hybrid DFT (HSE06) predicts that monoclinic KRbNaIrBr6 in Cm (remark: doubtful: it includes the strain energy of another functional's geometry) has a mixing enthalpy with respect to P-3m1 Rb2NaIrBr6 and P-3m1 K2NaIrBr6 of 0.306 meV/atom.